Simulation summary

Within HISS, W on In's site with added H near the interface of amorphous HfO2 on amorphous In3GaZn2O8 (1.3 Å into the amorphous In3GaZn2O8 from interface 1) (remark: one site in one model; includes a wider rearrangement of the stack; not checked against measurements) is found to have a binding energy (positive if bound) relative to a free H atom (charge +2 before and after) of 1.89 eV and a binding energy (positive if bound) relative to a free H atom (charge +1 before and after) of 2.50 eV.
Within ωB97M-V//ωB97X-D3(BJ), Cl⁻ production by DEA to gas-phase CHFClBr with CHFBr as the neutral fragment (remark: not checked against measurements) is found to have a thermochemical threshold energy at 0 K of -0.11 eV.
Within r2SCAN meta-GGA, a Zn atom (bonded to 5 O; 2.98 Å from the defect) at an O vacancy holding two H (charge 0; as two H on metals; the missing O was bonded to 2 Ga and 2 Zn; nearest metals Ga at 1.9 Å, Zn at 2.3 Å, Zn at 2.7 Å, Zn at 3.0 Å and Ga at 3.0 Å) in amorphous Ga-Zn-O with Ga:Zn = 1:1 (remark: not checked against measurements; a learned potential made the glass; with the core hole its sign may differ) is found to have an initial-state Zn 1s binding-energy shift (relative to its element's mean in the defect-free film) of 0.15 eV and an initial-state Zn 1s binding-energy shift (relative to the same atom without the defect) of 0.20 eV.
Mg substituting for Ta in amorphous Ru37Ta37N26 (arithmetic mean over sites) was studied in RPBE on r²SCAN geometries (remark: not checked against measurements; a learned potential made the glass; only 2 sites gave a value), where its substitution energy (against bulk Mg and bulk Ta) equals 0.96 eV.
Within r²SCAN+rVV10, ZrO2:Sb (Pca2₁, 6.25% cation-site substitution, 1.56% of O sites vacant for charge balance) (zero external stress, one Zr30Sb2O63 SQS supercell, one domain, index 1 for the long axis and 3 for the polar axis, pointing along P relative to fluorite) (remark: not checked against measurements) is found to have a piezoelectric constant d33 of -2.1 pm/V, a piezoelectric constant d31 of -2.7 pm/V, a piezoelectric constant d32 of -3.0 pm/V, a piezoelectric constant d15 of -3.4 pm/V, a piezoelectric constant d24 of 8.4 pm/V and a piezoelectric constant d33,f of a clamped film (along c) of -3.96 pm/V.
Within optB88-vdW//rev-vdW-DF2, the elementary step CH3NH* + * → CH3N* + H* on W(110) (remark: not checked against measurements) is found to have a reaction energy (each species adsorbed separately) of -1.06 eV.
the gas-phase reaction SeH(tBu) → Se + isobutane was studied in ωB97M(2)//PBE0-D3(BJ) (remark: not checked against measurements), where its reaction enthalpy at 298 K equals 167.8 kJ/mol.
Within r²SCAN-D4//ωB97X-D3(BJ), cleavage of the HfCl(NH2)–Cl bond in gas-phase HfCl2(NH2) (remark: not checked against measurements; the spin-orbit correction may lower a closed shell slightly too much) is found to have a bond dissociation energy at 0 K of 5.50 eV.
Within ωB97M-V//ωB97X-D3(BJ), F⁻ production by DEA to gas-phase GeF2Br2 with GeFBr2 as the neutral fragment (remark: not checked against measurements) is found to have a thermochemical threshold energy at 0 K of 1.69 eV.
Within CCSD(T)//ωB97X-D3(BJ), the gas-phase oxidative addition CoCl2 + SiH4 → CoH(SiH3)Cl2 (remark: the same calculation in ωB97M-V missed its lab check on transition metals' reaction enthalpies; a large T1 diagnostic; a species has a lower, rearranged form; a species is a high-lying sextet, not what would really form) is found to have a reaction enthalpy at 298 K of 304.4 kJ/mol.
the reaction Al(CH2CHCH2)(N(CH3)2)2* → Al(N(CH3)2)2* + CH2CHCH2* on Al/Rh-terminated RhAl(110) was studied in optB88-vdW//rev-vdW-DF2 (remark: this method puts whole depositions too far uphill), where its reaction energy (each species adsorbed separately) equals -0.26 eV.
C on the B site in hexagonal boron nitride (at the measured lattice, charge 0, spin 1/2, about C3v symmetry, nucleus: B with 3 N at 1.44 Å, 4.34 Å from the atom with the most spin, mean of 3 alike) was studied in HSE06 hybrid DFT, where its quadrupole coupling eQVzz/h of ¹¹B equals 3.68 MHz, its field-gradient asymmetry η equals 0.01, its net spin on the atom (in its Voronoi cell) equals 0.007 electrons and its net p spin on the atom (in its PAW sphere) equals 0.003 electrons.
the reaction AlF3* → AlF2* + F* on Al-terminated RuAl(100) was studied in r²SCAN+rVV10//rev-vdW-DF2 (remark: the same calculation in rev-vdW-DF2 missed its lab check), where its activation barrier from the adsorbed reactant equals 1.49 eV and its energy of the transition state relative to the gas-phase reactant equals -1.54 eV.
C-substituted CoSi2(111) (Si-terminated, one Si → C, site depth 1.5 Å) was studied in RPBE on rescaled rev-vdW-DF2 geometries (remark: the same calculation in rev-vdW-DF2 missed its lab check on pure metals; the thin clean slab is slightly more stable with its upper planes slid; a whole plane shifted sideways, so it may depend on the slab's size), where its substitution energy (C taken from gaseous CH4 minus 2 H2, Si returned to solid Si) equals 4.36 eV.
the gas-phase reaction Pt(PF3)3 → Pt(PF3)2 + PF3 was studied in PBE0-D3(BJ) (remark: not checked against measurements), where its bond dissociation enthalpy at 298 K equals 139.6 kJ/mol and its reaction entropy at 298 K and 1 bar equals 162 J/(mol K).
P21/c HfO2 with 6.25% of the cations replaced by Mg, charge-balanced by O vacancies at 3.12% site concentration (in-plane lattice fixed to the polar phase's (111) plane at +2% biaxial strain, most stable orientation of this phase, one Hf30Mg2O62 special quasirandom structure) was studied in r²SCAN+rVV10, where its volume per cation site equals 33.20 Å³ and its mean in-plane stress (positive if tensile) equals -2.3 GPa.